First-principles data

ScPdGe (P-62m)
functional: linear response in r²SCAN
electron-phonon coupling constant λ: 0.63